Within r2SCAN+rVV10, the reaction H* + H* → H2(g) (recombinative desorption) at neighbouring atoms of two dimers in one row (Si-H and Si-H) on H-passivated Si$_{0.5}$Ge$_{0.5}$(001)-(2×1) strained to the Si lattice constant (−2.0%) (2.36 nm² supercell) (remark: one random arrangement of the alloy) is found to have a transition-state interatomic distance of the H–H bond made in the reaction of 0.78 Å, a TS bond length of the shorter of the two Si–H bonds that are cleaved of 2.35 Å, a R(Si-H) in the transition-state geometry, longer of the two bonds broken of 2.39 Å and a lower bound on the imaginary vibrational wavenumber of the transition state of 248 cm-1.